DFT results

DFT (PBEsol) run on La6FeRuBi2 (space group R3m) finished: theoretical density = 7.919 g cm⁻³, mean nearest-neighbour distance = 2.797 Å, unit-cell parameter a = 7.464 Å, unit-cell edge length c = 18.36 Å, mean Fe–neighbor distance (6 nearest neighbors) = 2.597 Å, mean Ru–neighbor distance (6 nearest neighbors) = 2.695 Å
DFT (PBEsol) run on intermetallic Fe₂RuGa₃ (space group P4/mmm) finished: theoretical density = 9.525 g cm⁻³, mean nearest-neighbour distance = 2.501 Å, unit-cell parameter a = 2.920 Å, unit-cell edge length c = 8.628 Å, first-shell ⟨d⟩ at the Ga site = 2.651 Å